r2SCAN+rVV10 shifted to the HSE06 gap run on RbCaBrCl2 (P4mm) finished: refractive index at long wavelengths = 1.65, electronic permittivity = 2.72, refractive index at 589 nm = 1.67, birefringence at long wavelengths = 0.011, birefringence at 589 nm = 0.013, Abbe number = 41
r²SCAN run on Sc2IrPt3Si4 (#115) finished: elastic constant (C11) = 253 GPa, elastic constant (C12) = 143 GPa, elastic constant (C13) = 157 GPa, elastic constant (C33) = 267 GPa, elastic constant (C44) = 59.8 GPa, elastic constant (C66) = 101 GPa
r2SCAN+rVV10 run on C16H16O2 (#14) finished: hole mass (at 16° from a) = 5.8 m_e, hole mass (along b) = 8.0 m_e, hole mass (at 16° from the normal to the ab plane) = 29 m_e
r²SCAN run on Zr2TiZn6 (#191) finished: shear modulus = 70.0 GPa, Young's modulus = 174 GPa, Poisson ratio = 0.24, density = 7.02 g/cm³, hydrostatic bulk modulus = 110 GPa, universal anisotropy index = 0.34